Calculated properties

DFT (PBEsol) gives tetragonal Al1 Co2 Ir1 Pt2 in P4mm a formation energy of -0.20 eV/atom.

PET-OMat-S+D3(BJ) (machine-learned potential) predicts that orthorhombic Bi2 S2 Se1 in Immm has a formation energy of -0.37 eV/atom.

TM gives rhombohedral Al2 As3 In3 N2 in R3m (remark: doubtful: it includes the strain energy of another functional's geometry) a formation energy of -0.12 eV/atom.

hybrid DFT (HSE06) predicts that tetragonal Mg2 Sc1 Sn1 in P4/mmm (remark: doubtful: it includes the strain energy of another functional's geometry) has a formation energy of -0.41 eV/atom.

DFT (r2SCAN) predicts that Cs2SnCl2I2 in I4/mmm has a formation energy of -1.64 eV/atom.

PET-OMat-S (machine-learned potential) gives orthorhombic Ca1 Fe2 Ge4 Ir2 Sr1 in C222 a formation energy of -0.46 eV/atom.

PET-OMat-S (machine-learned potential) predicts that Ca2RhPt3 in R-3m has a formation energy of -0.85 eV/atom.

DFT (r2SCAN) predicts that orthorhombic Ag1 Al4 Cu2 Ir1 in Cmm2 has a formation energy of -0.32 eV/atom.

DFT (r2SCAN) predicts that monoclinic Ag1 Nb2 Ta1 W4 in C2/m has a formation energy of 0.23 eV/atom.

DFT-LDA predicts that GaAl4Sb3As2 in R3m has a formation energy of -0.20 eV/atom.

DFT (PBEsol) predicts that trigonal Ba1 Mo1 O6 Sb1 in P312 has a formation energy of -2.09 eV/atom.

DFT (r2SCAN) gives tetragonal C3 Sn2 in I-4m2 a formation energy of 1.18 eV/atom.